DFT results

PET-OMat-S (machine-learned potential) run on Co₂AlFe (P4/mmm, #123) finished: B0 = 182 GPa
rSCAN run on In2CS (P3m1), (11-20) surface, 7.6 Å film (remark: doubtful: it includes the strain energy of another functional's geometry) finished: surface energy γ = 0.85 J m⁻²
r2SCAN meta-GGA run on Ga₆Se₅S, arsenic at the selenium position (site 5 of 5) in a sheet, 1 in 15 finished: unit-cell edge length a = 3.759 Å, length of lattice vector b = 19.52 Å, thickness d from the bottommost to the topmost atom = 4.793 Å, average distance from the dopant site to its 3 nearest neighbors = 2.396 Å, relative variation of the area per atom = 0.886 %
DFT-LDA run on W₂SSe₃ (C2/m, #12), two-dimensional (2D) nanosheet, 2 layers finished: conduction band minimum below the vacuum level = 4.15 eV